Computed values

Compound  Space group  Theory  Result
Ni₂Cu₂Zn₇  Imm2  DFT (r2SCAN)  CIE L* 82; color coordinate a* 5; CIELAB yellow-blue coordinate b* 3; chroma C* 5
Sr₃GaAlSn₂  Imm2  DFT (r2SCAN)  ρλ along the worst axis 245 ×10⁻¹⁶ Ω m²
Ca₅PdPt₄  P4/mmm  DFT (r2SCAN)  Bader partial charge averaged over Ca sites 1.36 e; Bader partial charge averaged over Pd sites -1.18 e; Bader partial charge averaged over Pt sites -1.41 e
NaAgO  I4/mmm  hybrid DFT (HSE06)  calculated smallest direct band-gap energy E_g,dir 2.62 eV; calculated band-gap energy (incl. SOC) 2.39 eV